DFT results

At the B2GP-PLYP-D3(BJ)//ωB97X-D3(BJ) level, the gas-phase dissociative ionization e⁻ + NC4H8 → C4H7N⁺ (SMILES C1=NCCC1) + H + 2 e⁻ (parent molecule: the neutral radical of the pyrrolidino ligand) (remark: not checked against measurements) shows a minimum energy thermochemically required for the reaction at 0 K of 10.34 eV. At the ωB97M-V//ωB97X-D3(BJ) level, the gas-phase ion-pair formation e⁻ + SiMe2(OtBu) → SiMe2⁻ + OtBu⁺ (rearranged) + e⁻ (remark: not checked against measurements) shows a minimum energy thermochemically required for the reaction at 0 K of 9.17 eV. At the ωB97M-V//ωB97X-D3(BJ) level, the gas-phase dissociative ionization e⁻ + ZnO → Zn + O⁺ + 2 e⁻ (remark: not checked against measurements; spin-contaminated; the neutral has a lower form) shows a minimum energy thermochemically required for the reaction at 0 K of 14.90 eV. According to PBE0-D3(BJ)//ωB97X-D3(BJ), the gas-phase dissociative ionization e⁻ + TiO(OH) → TiO⁺ + OH + 2 e⁻ (remark: not checked against measurements) has a minimum energy thermochemically required for the reaction at 0 K of 11.41 eV. According to ωB97M-V//ωB97X-D3(BJ), the gas-phase ion-pair formation e⁻ + InMe(PH3) → InMe⁻ + PH3⁺ + e⁻ (remark: not checked against measurements) has a minimum energy thermochemically required for the reaction at 0 K of 9.87 eV. According to PBE0-D3(BJ)//ωB97X-D3(BJ), the gas-phase dissociative ionization e⁻ + MoO(OMe)2 → Mo(OMe)2 + O⁺ + 2 e⁻ (remark: not checked against measurements; a ground state's spin is unsure) has a minimum energy thermochemically required for the reaction at 0 K of 20.57 eV. At the ωB97M-V//ωB97X-D3(BJ) level, the Cl⁻ + Cu(OH2)⁺ ion-pair channel of gas-phase CuCl(OH2) under electron impact (remark: not checked against measurements) shows a minimum energy thermochemically required for the reaction at 0 K of 7.29 eV. At the CCSD(T)//ωB97X-D3(BJ) level, the gas-phase dissociative electron attachment e⁻ + BHMeCl → BHMe⁻ + Cl (remark: not checked against measurements) shows a minimum energy thermochemically required for the reaction at 0 K of 5.24 eV. At the CCSD(T)//ωB97X-D3(BJ) level, the gas-phase dissociative electron attachment e⁻ + SeHEt → SeH⁻ + C2H5 (remark: not checked against measurements) shows a minimum energy thermochemically required for the reaction at 0 K of 0.49 eV. According to CCSD(T)//ωB97X-D3(BJ), the gas-phase electron–SbOF collision process yielding the SbF⁺ fragment ion, a neutral O atom and 2 free electrons (remark: not checked against measurements) has a minimum energy thermochemically required for the reaction at 0 K of 13.38 eV. At the B2GP-PLYP-D3(BJ)//ωB97X-D3(BJ) level, the gas-phase dissociative ionization e⁻ + TiOCl → TiCl + O⁺ + 2 e⁻ (remark: not checked against measurements) shows a minimum energy thermochemically required for the reaction at 0 K of 20.80 eV. According to CCSD(T)//ωB97X-D3(BJ), the O⁻ + B(OH)⁺ ion-pair channel of gas-phase BO(OH) under electron impact (remark: not checked against measurements) has a minimum energy thermochemically required for the reaction at 0 K of 15.94 eV. At the r2SCAN-D4//ωB97X-D3(BJ) level, the gas-phase ion-pair formation e⁻ + BCl2(OSiH3) → BCl(OSiH3)⁺ + Cl⁻ + e⁻ (remark: not checked against measurements) shows a minimum energy thermochemically required for the reaction at 0 K of 8.00 eV. At the PBE0-D3(BJ)//ωB97X-D3(BJ) level, the gas-phase ion-pair formation e⁻ + MnCl(CO) → MnCl⁻ + CO⁺ + e⁻ (remark: not checked against measurements) shows a minimum energy thermochemically required for the reaction at 0 K of 13.51 eV. According to ωB97M-V//ωB97X-D3(BJ), dissociative electron capture by gaseous Ga(O)H to give GaO + H⁻ (remark: not checked against measurements) has a minimum energy thermochemically required for the reaction at 0 K of 2.17 eV. According to CCSD(T)//ωB97X-D3(BJ), the gas-phase dissociative ionization e⁻ + Se(NH2)(OiPr) → Se(OiPr) + NH2⁺ + 2 e⁻ (remark: not checked against measurements) has a minimum energy thermochemically required for the reaction at 0 K of 13.69 eV.